Calculated properties

RhAl-on-RhAl(110) ALD (thermal, Al/Rh-terminated starting surface, [RhCl(CO)2]2 → AlI3 → H2), doses: 10 Pa for 2 s then 100 Pa for 10 s then 100 Pa for 10 s, with 5 s purges by a mean-field microkinetic model on rev-vdW-DF2 (worse than guessing on published processes) (remark: this model missed its lab check; growth from the precursor alone may be false; the model has no sink for the precursor's carbon, so any that stays limits growth; by-products leave only because the model's crowding weakens their binding; self-limited growth) => net Al atom uptake per ALD cycle at 200 °C 4.2 atoms/nm², net Rh atom uptake per ALD cycle at 200 °C 4.2 atoms/nm², net Al atom uptake per ALD cycle at 300 °C 25 atoms/nm², net Rh atom uptake per ALD cycle at 300 °C 25 atoms/nm²
thermal ALD of RuAl on Al-terminated RuAl(100) from Ru(Me-amd)2(CO)2, then Al(CH3)2Cl, then H2, doses: 10 Pa for 2 s then 100 Pa for 10 s then 100 Pa for 10 s, with 5 s purges, Me-amd: N,N'-dimethylacetamidinate by a mean-field microkinetic model on rev-vdW-DF2 (worse than guessing on published processes) (remark: this model missed its lab check; depends on steps whose barriers are unknown; growth from the precursor alone may be false; the precursor already loosens a ligand as it lands; the model has no sink for the precursor's carbon, so any that stays limits growth; no growth of RuAl, with solid C favoured; that may be false, as this functional puts deposition too far uphill) => net Al atom uptake per ALD cycle at 100 °C 0.00 atoms/nm², net Ru atom uptake per ALD cycle at 100 °C 0.00 atoms/nm²
Al3Sc film growth from [Sc(acac)3]–AlI3–H2 thermal ALD cycles on Al3Sc(111) terminated by both aluminum and scandium, doses: 10 Pa for 2 s then 100 Pa for 10 s then 100 Pa for 10 s, with 5 s purges, acac: acetylacetonate by a mean-field microkinetic model on rev-vdW-DF2 (worse than guessing on published processes) (remark: this model missed its lab check; the model has no sink for the precursor's carbon, so any that stays limits growth; etching, with solid C favoured; that may be false, as this functional puts deposition too far uphill; the amount may depend on the film's assumed reach) => net Al atom uptake per ALD cycle at 400 °C -11 atoms/nm², net Sc atom uptake per ALD cycle at 400 °C -3.8 atoms/nm²
thermal ALD of CoAl with dicarbonyl(cyclopentadienyl)cobalt(I), Al(CH3)3 and H2 dosed in that order onto the (110) face of CoAl terminated by both aluminum and cobalt, doses: 10 Pa for 2 s then 100 Pa for 10 s then 100 Pa for 10 s, with 5 s purges by a mean-field microkinetic model on r²SCAN+rVV10//rev-vdW-DF2 (worse than guessing on published processes) (remark: this model missed its lab check; the model has no sink for the precursor's carbon, so any that stays limits growth; the slab's lower magnetic state isn't used; no growth of CoAl; that may be false, as this functional puts deposition too far uphill) => net Al atom uptake per ALD cycle at 100 °C 0.00 atoms/nm², net Co atom uptake per ALD cycle at 100 °C 0.00 atoms/nm²